Formula	Space group	Theory	Formation energy [eV/atom]
Bi3SiS6	Cmc21	r2SCAN+rVV10	-0.43
Ta2CuC	P63/mmc	DFT-PBEsol	-0.29
Hg5Al2Te8	I-4m2	DFT-r2SCAN	-0.33
Li2CuSi2	I41/amd	DFT-PBEsol	-0.24
VNiB3	Cmcm	DFT-r2SCAN	-0.57
K2SnNb3O9	Pmm2	DFT-r2SCAN	-2.57
Ca4MgNi	F-43m	DFT-r2SCAN	-0.04
Zr2CoGa8	P4/mmm	DFT-r2SCAN	-0.44
PbSn2PoTe2	P3m1	r2SCAN+rVV10	-0.30
MgZnO2	P3m1	DFT-PBEsol	-2.07
Sr2RhPd3Ge4	P-4m2	DFT-r2SCAN	-0.74
Cs2CuCdInS4	Cc	DFT-r2SCAN	-1.00
ordered TbNi3In0.5Al4.5	P6/mmm	DFT-r2SCAN	-0.64
K2PtTe	P63/mmc	r2SCAN+rVV10	-0.56
InSb3Te6	P21/m	r2SCAN+rVV10	-0.13
V2NH	P-3m1	DFT-PBEsol	-0.83